Calculated properties

Bi2Sb2STe5 (#8), Pb_Sb (site 1 of 2), 1 in 6
functional: r²SCAN+D3(BJ)
calculated largest spacing between adjacent energy levels near the Fermi level: 0.466 eV
calculated gap between the highest occupied and lowest unoccupied levels: 0.000 eV

α-Al2O3, Al-site vanadium, 1 in 16
functional: DFT-r2SCAN
lattice parameter along the a axis: 4.779 Å
c-axis length: 13.04 Å
avg. dopant–NN distance (6 neighbors): 1.995 Å
relative change in volume per atom: 1.352 %

In2SeS (#156), ultrathin sheet, 2 layers
functional: DFT-HSE06
calculated smallest direct gap: 2.079 eV

PdPt3Ge2Si2 (#6)
functional: DFT-PBEsol
density of states N(E) averaged over approximately EF ± 0.4 eV: 0.252 states/eV per atom
alloy formation enthalpy from the Pmc21 parent compounds Pt2GeSi and Pd2GeSi: -4.580 meV atom⁻¹